Computed values

At the r2SCAN meta-GGA level, Sr5Pd2Au2 (Cmce) shows a magnitude of the Au quadrupole coupling constant of 21.1 MHz and an Au NQR frequency ν<sub>NQR</sub> (highest line) of 10.6 MHz.